gaseous Ru(CO)5, name: pentacarbonylruthenium by ωB97M-V//ωB97X-D3(BJ) → C 2p contribution to the orbital occupied by the extra electron at the optimized anion geometry 43 %, O 2p contribution to the orbital occupied by the extra electron at the optimized anion geometry 23 %, Ru 4d contribution to the orbital occupied by the extra electron at the optimized anion geometry 17 %, C 2s contribution to the orbital occupied by the extra electron at the optimized anion geometry 12 %, portion of the geometry-optimised anion's extra-electron orbital falling outside the shells occupied in the free atoms 5 %, RMS orbital radius of the additional electron in the relaxed negative ion 1.9 Å